First-principles data

crystal & case & functional & remark & result \\
\hline
a-Ta$_2$O$_5$ slab with 4.7 surface OH per nm² & tetrakis(dimethylamido)hafnium adsorbed on a full inhibitor layer of butylphosphonic acid (bound by BuPO3H2 + OH* → PC4H10O3* + H2O; 4.7 per nm²), 1.27 nm² cell & transition-state theory on optB88-vdW//r²SCAN+rVV10 & not checked against measurements; one patch of a glass that a learned potential made; the slab has a lower form; with estimated vibrations & log10 of the rate constant of molecular desorption in s⁻¹ (150 °C) 8.7; log10 of the rate constant of molecular desorption in s⁻¹ (250 °C) 10.7; log10 of the rate constant of molecular desorption in s⁻¹ (350 °C) 12.0 \\
strontium-doped tetragonal ZrO$_2$ (space group P42/nmc) with Sr on 3.12% of its cation sites and compensating vacancies on 1.56% of its O sites & clamped to the polar phase's (001) plane at +1% biaxial strain, in its own lowest orientation, one quasi-random Zr31SrO63 cell & PBEsol & the same calculation in r2SCAN+rVV10 missed its lab check; the tetragonal cell is distorted, and is tetragonal only on average & energy relative to the polar Pca21 film 24.9 meV per formula unit \\
two-atom system of uncharged Sb and Pt in free space & lowest electronic state found, relative to the separate atoms & scalar-relativistic CCSD(T) & not checked against measurements; lacks spin-orbit coupling, which matters here & interaction energy (2 Å apart) -0.991 eV; interaction energy (2.2 Å apart) -2.889 eV \\
amorphous InGaZnO$_4$ cooled from the melt at 270 K/ps & In atom (bonded to 6 O; 3.94 Å from the defect) at an O vacancy (charge +2; the missing O was bonded to 1 In, 1 Ga and 2 Zn; nearest metals In at 2.2 Å, Ga at 2.4 Å, Zn at 2.4 Å, Zn at 2.5 Å and In at 3.6 Å) & HSE06 on r²SCAN geometries & such values missed their lab check, which had only other elements; a learned potential made the glass & quadrupole coupling C_Q of ¹¹⁵In 272 MHz \\
a-HfO$_2$ surface prepared with 6.7 OH per nm² and then dosed to an uptake of 5.0 HF per nm² & removal of one surface atom as HfF4(g), 1.20 nm² cell & HSE06//r²SCAN+rVV10 & not checked against measurements; a rebuilt layer, which a real surface needn't reach; an upper bound; one patch of a glass that a learned potential made & removal energy (at the easiest site found, with any ligands taken from the surface) 2.94 eV \\
two-atom system of uncharged Cu and Ta in free space & lowest electronic state found, relative to the separate atoms & scalar-relativistic MP2 & not checked against measurements; lacks spin-orbit coupling, which matters here & interaction energy (1.5 Å apart) 11.32 eV; interaction energy (1.6 Å apart) 6.609 eV; interaction energy (1.8 Å apart) 1.642 eV; interaction energy (2 Å apart) -0.548 eV; interaction energy (2.2 Å apart) -1.394 eV \\
clean mixed-dimer GaP(001)-(2×4) surface & reaction AsH3(g) → AsH2* + H* (dissociative adsorption; AsH2 goes to the Ga atom and H to the P atom) at the two atoms of one dimer (bare Ga and bare P), 2.36 nm² cell & r²SCAN+rVV10 & - & zero-point correction to the activation barrier (from the adsorbed state) -0.10 eV; zero-point correction to the transition-state energy (relative to the separated reactants) -0.04 eV; zero-point correction to the adsorption energy before reaction 0.06 eV; zero-point correction to the reaction energy (from the separated reactants to the product) 0.05 eV \\
single Mo adatom on W(110) with Zn in a quarter of its top layer & - & PBEsol & the same calculation in r2SCAN+rVV10 missed its lab check on metal adatoms; the added element's arrangement is assumed & adsorption energy from the free atom (negative if bound) -6.181 eV \\
CH$_3$CC* → CH$_2$CC* + H* on the Si-terminated TaSi$_2$(10$\bar{1}$2) surface & - & rev-vdW-DF2 & not checked against measurements & reaction energy (each species adsorbed separately) 0.46 eV \\
two-atom system of uncharged Ti and Fe in free space & lowest electronic state found, relative to the separate atoms & scalar-relativistic ωB97M-V & not checked against measurements & interaction energy (1.1 Å apart) 26.71 eV; interaction energy (1.2 Å apart) 13.42 eV; interaction energy (1.3 Å apart) 5.989 eV; interaction energy (1.4 Å apart) 2.197 eV; interaction energy (1.5 Å apart) 0.551 eV \\
(001) facet of θ-CuAl$_2$, Al-terminated, with adsorbed CO & 1.46 nm² cell & RPBE//rev-vdW-DF2 & not checked against measurements; the surface itself rearranges; at best metastable in rev-vdW-DF2; lies above a mixture of thinner and denser layers in rev-vdW-DF2 & mean adsorption energy per adsorbate (negative if bound) (8.2 per nm²) -0.09 eV; mean adsorption energy per adsorbate (negative if bound) (13.7 per nm²) 0.00 eV \\
conversion of surface-bound cyclo[C(CHCH$_3$)CCHCHCH] to cyclo[C(CHCH$_2$)CCHCHCH] by O adatoms, with OH* as co-product, on Ru(10$\bar{1}$5) & - & rev-vdW-DF2 & not checked against measurements & reaction energy (each species adsorbed separately) -0.23 eV \\
SiBr adsorbed on Si-terminated tetragonal MoSi2(112) & - & rev-vdW-DF2 & the surface itself rearranges & shortest bond from adsorbate Si to surface Si 2.39 Å; shortest bond from adsorbate Si to surface Mo 2.65 Å; Si-Br bond length within the adsorbate 2.27 Å \\
Si0.5Ge0.5(100)-(2×1), with one H on each dimer atom & reaction BuSH → SBu* + H* (by S-H scission, opening one of the surface's Si-Ge bonds; BuSH = butanethiol), 1.22 nm² cell & ωB97M-V//r²SCAN+rVV10 & r2SCAN+rVV10 missed its lab check on barriers; a higher saddle may lie on the way; one random arrangement of the alloy; the saddle covers only part of the step & activation barrier (from the adsorbed state) 1.28 eV; transition-state energy (relative to the separated reactants) 0.80 eV \\
reaction 13/6 [Al(N(CH3)2)3]2(g) + TiBr4(g) → Al3Ti(s) + 4/3 AlBr3(g) + 13 CH3NCH2(g) + 13/2 H2(g) & - & optB88-vdW//rev-vdW-DF2 & this method missed its lab check, putting depositions too far uphill & electronic reaction energy 23.18 eV; reaction free energy with each gas at 1 bar (200 °C) 7.53 eV; reaction free energy with each gas at 1 bar (300 °C) 4.79 eV; reaction free energy with each gas at 1 bar (400 °C) 2.04 eV \\
alpha-GeSe & interstitial C ($\mathrm{C_{i}}$) & r²SCAN+rVV10 & the spin is unsure; a lower state may be missing & local moment on the C atom (charge -1, in its PAW sphere) 0.08 μB \\